crystal; space group; system; theory; result
YScB2O6; #148; temperature: 300, grain: 20; Boltzmann equation in PET-MAD, on a structure that the potential relaxed and DFT didn't; "share of the lattice thermal conductivity that is tunnelling between modes at 300 K by the Boltzmann equation in a learned potential 5.08 %; share of the heat-carrying phonons' scattering that is by four-phonon collisions at 300 K by the Boltzmann equation in a learned potential 5.8 %; free path beyond which half of the heat is carried at 300 K by the Boltzmann equation in a learned potential 26.8 nm; lattice thermal conductivity along a at 300 K by the Boltzmann equation in a learned potential 7.90 W/(m K); lattice thermal conductivity along b at 300 K by the Boltzmann equation in a learned potential 7.90 W/(m K); lattice thermal conductivity along c at 300 K by the Boltzmann equation in a learned potential 8.60 W/(m K)"
sillenite-type Bi12GeO20; -; wavelength: 248, thickness: 2000, diameter: 50, bias: 3, gap: HSE06, bands: semilocal; HSE06, with r2SCAN's spin-orbit correction; calculated band gap in the photodiode 3.37 eV
LiSiC2; #141; -; HSE06 hybrid DFT; calculated band gap 1.18 eV
TiRuTe; #216; -; r2SCAN meta-GGA; bulk modulus 158 GPa
SrCu2O3; #65; -; r2SCAN+U+rVV10; formation energy -1.59 eV/atom
Lu5Zr2TiN8; #12; -; DFT (PBEsol); volume 12.1 Å³/atom
KBaBiHgO6; #216; -; r2SCAN meta-GGA; "density 7.54 g/cm³; energy above competing phases 194 meV/atom; cohesive energy 3.44 eV/atom; states at Fermi level 0.29 per eV per atom"
SrPbLa2Ni2Ru2O12; P1; -; r2SCAN meta-GGA; "shear modulus 60 GPa; Young's modulus 160 GPa"